Computed values

Task: estimate the GGA-PBEsol result for Ag2O3 (Fdd2).
Answer: theoretical maximum gap around the Fermi energy 0.437 eV and theoretical HOMO-LUMO energy gap ΔEHL 0.437 eV

Task: estimate the TM result for a neutral Al vacancy (VAl) in Al2WO6 (P-31m) (27-site supercell).
Answer: theoretical maximum gap around the Fermi energy 2.186 eV and theoretical HOMO-LUMO energy gap ΔEHL 0.000 eV